Calculated properties

LDA run on Mg-Li compound MgLi2 (Fd-3m), +2% equibiaxial strain in (001), other strain components zero finished: wavenumber of the lowest-lying optical phonon at the Brillouin zone centre (negative if imaginary) = 70.56 cm⁻¹
PET-OMAD-S (machine-learned potential) run on indium copper gallium oxide (InCuGa2O4) (P-6m2) finished: wavenumber of the lowest-lying optical phonon at the Brillouin zone centre (negative if imaginary) = 47.64 cm⁻¹
EAM (force field) run on PdCo3 (Pm-3m) finished: wavenumber of the lowest-lying optical phonon at the Brillouin zone centre (negative if imaginary) = 163.4 cm⁻¹
PET-MAD-S 1.6+D3(BJ) (machine-learned potential) run on ZnSiO3 (C2/m) finished: wavenumber of the lowest-lying optical phonon at the Brillouin zone centre (negative if imaginary) = 111.7 cm⁻¹
PBEsol run on argutite (GeO2) finished: wavenumber of the lowest-lying optical phonon at the Brillouin zone centre (negative if imaginary) = 151.3 cm⁻¹
PBEsol run on ordered Sn0.5Ge0.25Si0.25 (P-4m2), (001) biaxial strain, ε = +1% finished: wavenumber of the lowest-lying optical phonon at the Brillouin zone centre (negative if imaginary) = 56.04 cm⁻¹
PBE run on perovskite KTaO3, ε_[111] = -4.5%, uniaxial (remark: doubtful) finished: wavenumber of the lowest-lying optical phonon at the Brillouin zone centre (negative if imaginary) = 38.20 cm⁻¹
PET-OMat-S (machine-learned potential) run on NaSr2SiI (P4mm), -1% uniaxial strain along [001] finished: wavenumber of the lowest-lying optical phonon at the Brillouin zone centre (negative if imaginary) = 40.82 cm⁻¹
non-SCC DFTB (tight binding) run on α-quartz SiO2, +2% equibiaxial strain in (0001), other strain components zero finished: wavenumber of the lowest-lying optical phonon at the Brillouin zone centre (negative if imaginary) = 96.53 cm⁻¹
GFN1-xTB (tight binding) run on ordered InP0.25As0.75 (I-42m) finished: wavenumber of the lowest-lying optical phonon at the Brillouin zone centre (negative if imaginary) = 18.85 cm⁻¹
PET-OMat-S (machine-learned potential) run on vanadium platinum palladium silicide (VPtPd2Si4) (Pm) finished: wavenumber of the lowest-lying optical phonon at the Brillouin zone centre (negative if imaginary) = 88.71 cm⁻¹
rigid-ion Morse (force field) run on Sn3GeO8 (R-3) finished: wavenumber of the lowest-lying optical phonon at the Brillouin zone centre (negative if imaginary) = 121.0 cm⁻¹
rigid-ion Morse (force field) run on strontium tin oxide (SrSnO3) (Pm-3m), at the lattice parameters of SrTiO3 finished: wavenumber of the lowest-lying optical phonon at the Brillouin zone centre (negative if imaginary) = 151.3 cm⁻¹
PET-MAD-S 1.6+D3(BJ) (machine-learned potential) run on Ga2TeSe (P-6m2), at 1 GPa finished: wavenumber of the lowest-lying optical phonon at the Brillouin zone centre (negative if imaginary) = 22.98 cm⁻¹
PET-OMat-S (machine-learned potential) run on hafnium titanium vanadium oxide (HfTiV2O8) (Cmm2) finished: wavenumber of the lowest-lying optical phonon at the Brillouin zone centre (negative if imaginary) = -96.49 cm⁻¹
PET-OMat-S (machine-learned potential) run on ordered Mg0.2Hg0.8Se (I-4m2) finished: wavenumber of the lowest-lying optical phonon at the Brillouin zone centre (negative if imaginary) = 22.07 cm⁻¹
PBE run on ordered Cd0.5Zn0.5Se (P3m1) finished: wavenumber of the lowest-lying optical phonon at the Brillouin zone centre (negative if imaginary) = 24.34 cm⁻¹
SevenNet-0 (machine-learned potential) run on RbNaH2O2 (Pm), +3% biaxial strain in the (001) plane finished: wavenumber of the lowest-lying optical phonon at the Brillouin zone centre (negative if imaginary) = 44.81 cm⁻¹
CHGNet 0.3.0 (machine-learned potential) run on molybdenum telluride (MoTe2), two-dimensional (2D) nanosheet, in-plane εxx = εyy = +0.5% finished: wavenumber of the lowest-lying optical phonon at the Brillouin zone centre (negative if imaginary) = 89.60 cm⁻¹
PBE run on KScNb2O6 (P4/mmm) finished: wavenumber of the lowest-lying optical phonon at the Brillouin zone centre (negative if imaginary) = -160.4 cm⁻¹
r2SCAN run on magnesium tantalum niobium oxide (MgTaNbO6) (P-42_1m) finished: wavenumber of the lowest-lying optical phonon at the Brillouin zone centre (negative if imaginary) = -66.08 cm⁻¹, relative permittivity εr (electronic contribution, averaged over directions) = 5.037, n∞ (orientational average) = 2.244, birefringence (ne − no) = 0.098
MACE-MPA-0+D3(BJ) (machine-learned potential) run on SiCO4 (Cmmm) finished: wavenumber of the lowest-lying optical phonon at the Brillouin zone centre (negative if imaginary) = -540.4 cm⁻¹
PBE run on ZrSiO4 (F-43m) finished: wavenumber of the lowest-lying optical phonon at the Brillouin zone centre (negative if imaginary) = 46.88 cm⁻¹, relative permittivity εr (electronic contribution, averaged over directions) = 2.311, n∞ (orientational average) = 1.520, birefringence (ne − no) = 0.000; vs experimental value: ZrSiO4 (zircon, I41/amd): electronic permittivity = 3.84 (above 10^12 Hz), refractive index = 1.96 (at 589 nm, average over directions), size of the birefringence = 0.059 (at 589 nm, high type)
GFN1-xTB (tight binding) run on Al6P5As (P3m1) finished: wavenumber of the lowest-lying optical phonon at the Brillouin zone centre (negative if imaginary) = 46.96 cm⁻¹